Computed values

HSE06 predicts that clinopyroxene ZnSiO3 (C2/c, No. 15) has a calculated band gap of 5.54 eV.